Simulation summary

r2SCAN+rVV10 gives rhombohedral Pt2Cs3 (space group #167) a net moment of 0.00 μB per atom.